With PBEsol on HSE06 geometries, we obtain for N on O's site in Si2N2O (Cmc21) (charge 0, spin 1/2, about Cs symmetry, nucleus: Si with 1 O at 1.62 Å and 3 N at 1.72 to 1.73 Å, 3.87 Å from the atom with the most spin, mean of 2 alike) a net spin within the atom's Voronoi cell of 0.001 electrons.
With a mean-field microkinetic model on RPBE//rev-vdW-DF2 (worse than guessing on published processes), we obtain for the MoSi2 film grown by thermal ALD from sequential MoBr4 and SiH3Cl exposures, in that order, on Si-terminated tetragonal-phase MoSi2(112) (doses: 10 Pa for 2 s then 100 Pa for 10 s, with 5 s purges) (remark: this model missed its lab check; growth from the precursor alone may be false; some by-products' volatility is assumed; etching; that may be false, as this functional puts deposition too far uphill; not yet steady; etching may be this functional's error) a net growth per cycle (GPC) of Mo at 400 °C of -0.17 atoms/nm² and a net growth per cycle (GPC) of Si at 400 °C of -0.33 atoms/nm².
Calculations on B adsorbed on Ni/Si-terminated NiSi(111) (axes b < a < c, 1.3 B atoms/nm², most stable site) with r²SCAN+rVV10 on rescaled rev-vdW-DF2 geometries (remark: the same calculation in rev-vdW-DF2 missed its lab check on pure metals) yield a B adsorbate formation energy relative to BH3(g) less 3/2 H2(g) (negative means exothermic) of -1.09 eV.
Calculations on a vacancy–Ge defect pair (V_O–Ge_Al) in sapphire (alumina) (charge -2, spin 1/2, about C1 symmetry, nucleus: O with 3 Al at 1.77 to 1.85 Å, 2.41 Å from the atom with the most spin) with HSE yield a principal component of A(¹⁷O) with the smallest absolute value of -75.1 MHz, a principal component of A(¹⁷O) with the second-largest magnitude of -75.3 MHz, an oxygen-17 hyperfine interaction tensor eigenvalue farthest from zero of -115 MHz and a core-polarization contribution to the ¹⁷O isotropic hyperfine coupling constant of 9.76 MHz.
Calculations on the reaction HBr(g) → HBr(surface, split or whole) on HBr-adsorbed InP(110) (surface density 0.7 HBr nm⁻², no preadsorbed species) (periodic surface cell, 1.47 nm² in area) with HSE06//r²SCAN+rVV10 (remark: r2SCAN+rVV10 missed its lab check on metals) yield a cumulative average reaction energy up to this coverage, starting from zero of -1.50 eV.
With r²SCAN (VASP), we obtain for Tl on Al's site at the intrinsic stacking fault on (111) in aluminum antimonide (AlSb) (F-43m, #216) (charge state 0) a relaxation volume far from the fault of 12.5 Å^3.
Calculations on the cyclic adsorbate cyclo[CH(O)CHCHCHCHCH] on a Mo(110) slab with rev-vdW-DF2 yield an adsorbate net charge from Bader charge analysis of -1.64 e, a work function shift on adsorption at 1 adsorbate per 1.12 nm² of -0.68 eV and a highest adsorbate normal-mode frequency (harmonic approximation) of 3056 cm^-1.
With r²SCAN, we obtain for an extra In atom in amorphous Al3O3N (charge +2, mean over cells' lowest sites) (remark: a learned potential made the glass) a QB(In) of 1.29 e and a net spin magnetization of 1 μB.
Calculations on the Cl-loss channel forming ZrCl3(AsH3)⁻ in DEA to gaseous ZrCl4(AsH3) with PBE0-D3(BJ)//ωB97X-D3(BJ) (remark: not checked against measurements) yield a reaction threshold energy from thermochemistry at 0 K of 3.28 eV.
With RPBE//r²SCAN+rVV10, we obtain for the etch step *NbBr3 + *Br → NbBr4(g) (the Nb is an adatom, and takes Br from the terrace) on (110) surface of niobium carrying 3.3 Br per nm² on the terrace (periodic surface cell, 1.23 nm² in area) (remark: not checked against measurements) an energy of reaction forming the adsorbed product, lowest-energy structure found of 0.08 eV.
Calculations on the jump of one solute W atom into a neighboring Cu vacancy in copper (Cu) (Fm-3m, #225) (d = 2.53 Å, Δ(x, y, z) = (0, 0.5, 0.5) in fractional coordinates) with RPBE + a wind-force scattering model (remark: the same calculation in r2SCAN missed its lab check) yield an electromigration wind-force coefficient K, Z*_wind × ρ, with j parallel to the jump vector (negative = force in the direction of electron flow) of -1023 μΩ cm.
With HSE06 (relaxed in HSE06) + transition-state theory with r²SCAN prefactors, we obtain for a-InGaZnO4 (cooled at 3 K/ps) with interstitial H (simulation cell of 168 atoms, sample ID 5) (remark: a learned potential made the glass; the activation energy is too high, to judge by measurements; the highest saddle's energy is only estimated) a log₁₀(D / cm² s⁻¹) in charge state +1 at 100 °C of -15.4, a log₁₀(D / cm² s⁻¹) in charge state +1 at 200 °C of -12.5, a log₁₀(D / cm² s⁻¹) in charge state +1 at 300 °C of -10.6 and a log₁₀(D / cm² s⁻¹) in charge state +1 at 400 °C of -9.3.
Calculations on a shorted capacitor of wurtzite Al0.67Sc0.33N (0001) between Nb-ended NbN(111) electrodes (8 cation planes thick, ordered alloy with zigzag chains of the rarer cation, rock-salt NbN strained to fit the film, abrupt single-domain model, planes counted from the interface that the polarization points away from) with r²SCAN+rVV10 (remark: not checked against measurements; the electrode is strained by up to 5.0%) yield an average Bader charge of the cations in cation plane 1 of 2.19 e, an average Bader charge of the cations in cation plane 2 of 2.23 e, an average Bader charge of the cations in cation plane 3 of 2.23 e, an average Bader charge of the cations in cation plane 4 of 2.23 e, an average Bader charge of the cations in cation plane 5 of 2.23 e and an average Bader charge of the cations in cation plane 6 of 2.23 e.
With DD-PBE0, we obtain for interstitial H in amorphous In-Ga-Zn oxide (In:Ga:Zn = 1:4:1) (174-atom sample no. 5, Fermi level at the conduction band minimum, against ½H2) (remark: a learned potential made the glass; the activation energy is too high, to judge by measurements) a formation plus migration energy for long-range diffusion, from the lowest-energy site, charge state +1 of 1.09 eV.
Calculations on gaseous WBr2 (name: tungsten dibromide) with ωB97X-D3(BJ) yield a central atom–ligand distance d(W–Br) of 2.407 Å and an angle between two W–Br bonds of 141 deg.
With binary-encounter-Bethe (BEB) theory on Hartree-Fock orbitals with an ωB97M-V threshold, we obtain for gaseous Zn(CH2Ph)Cl (name: (benzyl)chlorozinc) (remark: not checked against measurements) an electron collisional ionisation rate coefficient in a Maxwellian plasma with kT_e = 2 eV of 7e-16 m³/s, an electron collisional ionisation rate coefficient in a Maxwellian plasma with kT_e = 3 eV of 4.9e-15 m³/s, an electron collisional ionisation rate coefficient in a Maxwellian plasma with kT_e = 5 eV of 2.9e-14 m³/s and an electron collisional ionisation rate coefficient in a Maxwellian plasma with kT_e = 10 eV of 1.4e-13 m³/s.
With r²SCAN+rVV10, we obtain for rutile TiO2 with 2 Al for Ti and 1 O vacancy in 16 formula units (lowest arrangement found, (101) film strained 50% of the way to the lattice of SnO2, space group P1, the ideal rutile cell's axes) (remark: not checked against measurements; the rutile cell can't hold a distortion that may lower it; for one orientation of the dopants) a lattice constant a of 4.644 Å, a cell parameter along the b axis of 4.658 Å, a c-axis lattice constant of 2.929 Å, a formula-unit volume of 31.65 Å^3 and a largest absolute difference between a cell angle and 90° of 2.1 deg.
With PBE0-D3(BJ)//ωB97X-D3(BJ), we obtain for gaseous WO2(NEtMe)2 (name: bis(ethylmethylamido)dioxotungsten) (remark: not checked against measurements) a vertical IP of 8.02 eV, an adiabatic ionization energy (AIE) of 7.86 eV, an adiabatic electron affinity of 0.45 eV and a vertical detachment energy of the anion of 1.47 eV.
With ωB97M-V//PBE0-D3(BJ), we obtain for the gas-phase reaction GeH3(OMe) → GeH2 + MeOH (remark: not checked against measurements) a ΔH_298K for the reaction of 163.1 kJ mol⁻¹, a free energy change ΔG for the reaction at 298 K, 1 bar of 118 kJ mol⁻¹, a free energy change ΔG for the reaction at 500 K, 1 bar of 87 kJ mol⁻¹ and a free energy change ΔG for the reaction at 700 K, 1 bar of 57 kJ mol⁻¹.
With harmonic transition-state theory on optB88-vdW//rev-vdW-DF2, we obtain for CH3C(C)O* + O* → CH2C(C)O* + OH* on Ru(10-15) (remark: the same calculation in rev-vdW-DF2 missed its lab check on barriers) a log10 of the forward rate constant in s⁻¹ at 200 °C, per site at unit coverages of 0.1, a log10 of the forward rate constant in s⁻¹ at 300 °C, per site at unit coverages of 2.3, a log10 of the forward rate constant in s⁻¹ at 400 °C, per site at unit coverages of 3.9 and a log10 of the reverse reaction rate per site in s⁻¹ at unit coverages and 300 °C of 3.1.
Calculations on the reaction Si-N + H2 → Si-H + H-N of one molecule with one Si-N bond in amorphous SiBCN (hydrogen content 8 at.%, cell composition Si28B24N54C8H10) (single representative site, r(Si–N) = 1.75 Å, 4 N on the attacked Si, 1 B + 2 Si on the leaving N, angles to the bond 109°/129°) with r²SCAN on r²SCAN+rVV10 geometries (remark: not checked against measurements; the glass is a bond-switching model; this glass's gap and easiest reactions may be those of defects) yield a pre-reactive complex energy relative to the separated reactants (free molecule and empty glass) of 0.44 eV.
Calculations on zirconium dibromide (ZrBr2) (R-3, #148) with RPBE//rev-vdW-DF2 (remark: not checked against measurements; has imaginary modes; open d shells are described poorly without a U) yield a heat of formation at 298 K from solid zirconium and Br2 gas at 1 bar, with harmonic phonons of -1.184 eV per atom.
Calculations on Mg/Ta co-substituted wurtzite AlN with cation-site fractions of 16.7% Mg and 8.33% Ta ((0001) film, -2% epitaxial strain, one Al36Mg8Ta4N48 SQS supercell) with HSE06 on r²SCAN+rVV10 geometries (remark: this method missed its lab check) yield a computed energy gap (counting any defect levels) of 2.95 eV.
With r²SCAN, we obtain for Ta segregant at the N-terminated Ru(0001)/TiN(111) coincidence interface (solute replacing the most compressed Ru atom, one per 1.01 nm², 16:13 surface-cell coincidence, 13.9° rotation, strain on TiN 0.3% and 0.3%) (remark: not checked against measurements; an idealized interface, with no sites tried inside the TiN) an E_seg relative to a substitutional site in bulk Ru (negative if bound) of -1.66 eV.
Calculations on an O vacancy with one extra F atom near the interface between (001)-oriented bixbyite In2O3 and an amorphous Al2O3 overlayer (0.1 Å into the a-Al2O3 from interface 1) with HSE (remark: one site in one model; shallow levels aren't counted) yield a charge state stable throughout the bixbyite In2O3 bandgap of 1 e.
Calculations on the gas-phase dissociative electron attachment e⁻ + WCl2(OH) → WCl(OH) + Cl⁻ with PBE0-D3(BJ)//ωB97X-D3(BJ) (remark: not checked against measurements; a ground state's spin is unsure) yield a reaction threshold energy from thermochemistry at 0 K of 1.00 eV.
With HISS, we obtain for a Zr vacancy in HZO (HfZrO4) (Pc, #7) (overall spin moment 0 μB when the defect charge is 0, 1 μB when it is -1) (remark: the same atoms are lower as another defect; a lower electronic state was found; one vibration describes it poorly; the host also self-traps holes; from an extrapolated curve; such barriers missed their lab check, and real ones can be far lower) a Marcus hole-capture barrier, q = -1 of 0.25 eV.
With r²SCAN+rVV10 on rescaled rev-vdW-DF2 geometries, we obtain for outward diffusion of H at the Sc-terminated ScSi(010) surface (axes c < a < b, 1.7 H atoms/nm², from its most stable site 2.15 to 4.3 Å deep to that up to 2.15 Å deep) (remark: not checked against measurements; run without spin, though it may be magnetic) an overall barrier height excluding zero-point energy of 0.96 eV.
With PBE0-D3(BJ)//ωB97X-D3(BJ), we obtain for the F-loss channel forming Mo(CF3)F4⁻ in DEA to gaseous Mo(CF3)F5 (remark: not checked against measurements) a reaction threshold energy from thermochemistry at 0 K of -0.23 eV.
With r²SCAN+rVV10//rev-vdW-DF2, we obtain for the reaction Si2Cl6* → SiCl2SiCl3* + Cl* on Si-terminated NbSi2(10-12) (remark: the same calculation in rev-vdW-DF2 missed its lab check) an Ea from the adsorbed reactant of 0.40 eV and an apparent activation barrier, referenced to the gas-phase reactant of -0.14 eV.
With ωB97M-V//ωB97X-D3(BJ), we obtain for the reaction Fe(PF3)3⁺(g) → Fe(PF3)2(g) + PF3⁺(g) (remark: not checked against measurements) a D(0 K) of 6.05 eV.
Calculations on the gas-phase dissociative electron attachment e⁻ + NEtMe2 → NMe2⁻ + C2H5 (parent molecule: ethyldimethylamine) with ωB97M-V//ωB97X-D3(BJ) (remark: not checked against measurements) yield a reaction threshold energy from thermochemistry at 0 K of 2.79 eV.